Calculated properties

formula  symmetry  functional  result
rhombohedral Pd$_{2}$Li$_{3}$  R-3m, #166  r²SCAN  r2SCAN square-wire resistivity ρ (w = 8 nm, T = 300 K) 7.1 μΩ·cm
monoclinic La$_{4}$BC$_{5}$  P2/m, #10  r²SCAN  ΔH$_{f}$ -0.35 eV atom⁻¹